{"formula": "vacant O site in a stack of non-crystalline ZrO2 between Pt(111) contacts", "case": "in the a-ZrO2 dielectric, 7.7 Å from the terminating plane of the electrode at interface 1, first shell of 4 Zr, density per area 9.9×10¹³ cm⁻²", "xc": "HSE06", "remark": "one site in one model; the defect moves or rebonds away from this site; includes another atom's leaving its site; includes a wider rearrangement of the stack; a lone defect's would differ; run without spin; not checked against measurements", "formation energy with EF at the electrode Fermi level, relative to O2 molecules [eV]": 1.81, "scavenging energy for moving this site's O to an interstitial site inside the electrode (negative = favourable) [eV]": 2.70, "energy cost of taking O from this site to the nearer interface (negative = energy gain) [eV]": 0.42}
{"formula": "interstitial F in a stack of orthorhombic Hf0.5Zr0.5O2 between TiN(111) electrodes", "case": "1.1 Å from the electrode's outer plane at interface 1, 6.3×10¹³ per cm²", "xc": "PBEsol", "remark": "one site in one model; not checked against measurements", "formation energy with EF at the electrode Fermi level, relative to F2 molecules [eV]": -4.41}